Computed values

Compound	Symmetry	Functional	Remark	K0 [GPa]
Ti4InC2Se	P-6m2	SevenNet-l3i5 (machine-learned potential)	-	140
orthorhombic Cu2HgSnS2Te2	Fmm2, orthorhombic	DFT (PBEsol)	-	60
monoclinic BaAs2Sb	C2/m, monoclinic	DFT (PBEsol)	-	35
rhombohedral Cs3SbTe3	R3m, rhombohedral	DFT (PBEsol)	-	11
triclinic Ga4AlAs4N	P1, triclinic	PET-OMat-S+D3(BJ) (machine-learned potential)	-	81
hexagonal LiTaTe2	P63/mmc, hexagonal	PET-OMat-S (machine-learned potential)	-	50
tetragonal Pb5C3Ge2	I-4m2, tetragonal	DFT (PBEsol)	-	63
PtNiSi	P4/nmm	MACE-MPA-0 (machine-learned potential)	-	201
monoclinic Ag2ZnGeSe2Te2	C2, monoclinic	DFT (LDA)	-	57
hexagonal MgAg3B	P63/mmc, hexagonal	DFT (PBEsol)	-	110
rhombohedral Ta2FeZn3	R-3m, rhombohedral	DFT (PBEsol)	not the ground state	174
Nb2CSb	R-3m	DFT (PBEsol)	-	179
monoclinic Li5H4F	C2/m, monoclinic	SevenNet-l3i5 (machine-learned potential)	-	28
cubic Co2NiGa	F-43m, cubic	HSEsol	doubtful: the cell is unstable against strain in DFT	209
cubic KSrHgBi	F-43m, cubic	DFT (PBEsol)	-	26
tetragonal NiIn2	P4/mmm, tetragonal	BEEF-vdW	-	68